Computed values

[r2SCAN meta-GGA] YNi2Ge2 (I4/mmm, tetragonal): unscreened plasma frequency = 4.9 eV, root mean square electron velocity on the Fermi surface = 0.51 ×10⁶ m/s, spin-summed density of states at the Fermi energy = 0.56 per eV per atom, λ_ep = 0.44, transport electron-phonon coupling constant = 0.47, median phonon energy weighted by α_tr²F(ω)/ω = 12 meV
[r2SCAN meta-GGA] Th2N2Se (P-3m1, trigonal), for T = 600 K: median group velocity of heat-carrying phonons along the direction of highest thermal conductivity = 1.6 km s⁻¹, median lifetime of heat-carrying phonons along the direction of highest thermal conductivity = 12 ps
[r²SCAN+rVV10] CuAlBr4 (P-42c), at 300 K: a-axis κ_ph within one 100 nm crystallite = 0.53 W/(m·K), grain-interior phonon thermal conductivity parallel to b at 100 nm grain size = 0.53 W/(m·K), c-axis lattice thermal conductivity of a single 100 nm grain = 0.79 W/(m·K)
[r²SCAN+U] columbite manganese niobate, for T = 300 K: median mean free path of heat carriers = 29 nm, median group velocity of heat-carrying phonons = 3.0 km s⁻¹, median τ of heat-carrying phonons = 8.2 ps
[r²SCAN+U] HfVO4 (C2/m, monoclinic): percent a-axis strain at 1% volumetric strain = 0.25, per cent change in b-axis length for a unit-cell volume change of 1 per cent = 0.42, % change in c per 1% change in cell volume = 0.19
[r2SCAN meta-GGA] La3Ge6N11 (P4bm, tetragonal): specific heat capacity at constant volume c_V (T = 298 K) = 0.360 J/(g K)
[r²SCAN + spin-orbit coupling] AgMg2InSe4 (I-42m, tetragonal): Seebeck coefficient S of the undoped material at 900 K = -749 μV K⁻¹
[r²SCAN+U] AlVAsO6 (P42nm, tetragonal), for T = 300 K: cubic-to-harmonic force ratio in percent at classical thermal displacements = 11, 100 × τ_4ph⁻¹/τ_total⁻¹ for heat-carrying modes = 3, percent of lattice heat conduction due to interband phonon tunneling = 2
[r2SCAN meta-GGA] antiperovskite Mg3AsN (Pm-3m, cubic): heat of formation = -0.89 eV per atom
[r2SCAN meta-GGA] Cu3TaTeSe2S (Cm, monoclinic): specific heat capacity at constant volume c_V (T = 298 K) = 0.273 J/(g K)
[r²SCAN+U] Sr2InWO6 (P21/c, monoclinic): square root of the a-axis mean-square displacement of W at 298 K = 0.054 Å, root-mean-square displacement of tungsten atoms along b at 298 K = 0.056 Å, rms thermal displacement of W atoms parallel to c at 298 K = 0.055 Å, square root of the a-axis mean-square displacement of O at 298 K = 0.087 Å, root-mean-square displacement of oxygen atoms along b at 298 K = 0.094 Å, rms thermal displacement of O atoms parallel to c at 298 K = 0.091 Å
[HSE06 + spin-orbit coupling] Sb2TeS2 (R-3m, rhombohedral): n_i at 600 K = 4.3e+15 per cm³, n_i at 900 K = 3.3e+17 per cm³
[r2SCAN meta-GGA] BaLa2MnS5 (I4/mcm, tetragonal), for T = 300 K: frequency at 50% cumulative lattice thermal conductivity = 39 cm-1, frequency at 90% cumulative lattice thermal conductivity = 145 cm-1
[r2SCAN meta-GGA] PbLa3VO8 (Cmcm), at 300 K: cutoff frequency for 50% of the phonon heat transport in 100 nm grains = 64 cm-1, cutoff frequency for 90% of the phonon heat transport in 100 nm grains = 356 cm-1
[r²SCAN + spin-orbit coupling] BaSe3 (barium triselenide) (P-421m, tetragonal) (remark: The undoped crystal's own electrons and holes change the coefficient by 10 μV/K or more up to 10¹⁸ per cm³ at 900 K, and the second set's often at heavier doping and lower temperature too. Those values hang on the gap, and on giving electrons and holes the same relaxation time. r2SCAN usually makes a gap too narrow. HSE06 gives these bands a gap of 1.85 eV): undoped electrical conductivity over relaxation time along the a axis at 900 K = 0.0044 ×10¹⁸ per Ω m s, relaxation-time-normalized electrical conductivity of the undoped crystal parallel to the c axis at 900 K = 0.0025 ×10¹⁸ per Ω m s
[r²SCAN+rVV10] BaCuAs (P63/mmc, hexagonal): phonon band center = 119 cm-1, Debye temperature from the mean lattice vibrational frequency = 229 K, largest phonon band gap = 19 cm-1, energy of zero-point lattice vibrations = 22.2 meV/atom, specific heat capacity at constant volume c_V (T = 298 K) = 0.263 J/(g K)
[r2SCAN meta-GGA] BaLa4Cu5O12 (P4/m, tetragonal) (remark: without LO-TO splitting): maximum zone-center phonon frequency (no LO-TO splitting) = 604 cm-1
[HSE06 + spin-orbit coupling] KMgBi (P4/nmm, tetragonal), conduction electrons: max. power factor/τ (T = 300 K) = 1.0 ×10¹⁰ W/(m K² s), max. power factor/τ (T = 600 K) = 2.8 ×10¹⁰ W/(m K² s), max. power factor/τ (T = 900 K) = 7.0 ×10¹⁰ W/(m K² s)
[HSE06 hybrid DFT] β′-arsenic telluride, hole carriers: thermopower S with 1e+18 carriers/cm³ at 900 K = -28 μV K⁻¹, thermopower S with 1e+19 carriers/cm³ at 900 K = 378 μV K⁻¹, thermopower S with 1e+20 carriers/cm³ at 900 K = 293 μV K⁻¹, thermopower S with 1e+21 carriers/cm³ at 900 K = 131 μV K⁻¹
[r²SCAN + spin-orbit coupling] Ga2GeTe (I-42d, tetragonal), conduction electrons (remark: The undoped crystal's own electrons and holes change the coefficient by 10 μV/K or more up to 10¹⁸ per cm³ at 900 K, and the second set's often at heavier doping and lower temperature too. Those values hang on the gap, and on giving electrons and holes the same relaxation time. r2SCAN usually makes a gap too narrow. HSE06 gives these bands a gap of 1.00 eV): thermopower S with 1e+18 carriers/cm³ at 900 K = -481 μV K⁻¹, thermopower S with 1e+19 carriers/cm³ at 900 K = -368 μV K⁻¹, thermopower S with 1e+20 carriers/cm³ at 900 K = -213 μV K⁻¹
[r2SCAN meta-GGA] Ag6SiO4(SeO4) (I41/amd, tetragonal): rms thermal displacement of O atoms parallel to c at 298 K = 0.122 Å, r.m.s. amplitude of thermal vibration of O transverse to the c-axis at T = 298 K = 0.118 Å
[HSE06 + spin-orbit coupling] ScSbSe3 (R3m), electrons: maximum power factor per unit relaxation time (PF/τ) for Seebeck magnitudes ≥ 100 μV/K at 300 K = 2.6 ×10¹⁰ W/(m K² s), maximum power factor per unit relaxation time (PF/τ) for Seebeck magnitudes ≥ 100 μV/K at 600 K = 14 ×10¹⁰ W/(m K² s)
[r2SCAN meta-GGA] ZnSc2F8 (C2/m): electron–LO-phonon coupling constant α_e = 9.85, mean polar LO phonon energy = 60 meV
[PBEsol + spin-orbit coupling] HfPdAs (P-62m, hexagonal): superconducting pairing gap = 0.23 meV, relative spread of SC gap values = 48 %, London penetration depth λ_L = 91 nm, coherence length in the superconducting state = 180 nm, electronic heat capacity coefficient renormalised by electron-phonon coupling = 5.1 mJ/(K² mol of formula units), spin-summed density of states at the Fermi energy = 0.46 per eV per atom